With DFT (r2SCAN), we obtain for Zr7N8 (space group R-3m) a theoretical density of 6.79 g/cm^3, a decomposition energy ΔEd (compound minus competing phases) of 71 meV per atom, an E_coh of 7.02 eV per atom and a Fermi-level density of states of 0.23 per eV per atom.
With DFT (r2SCAN), we obtain for Sr3PbGa8S16(110) (space group Fddd) a surface energy σ of 0.5 J/m².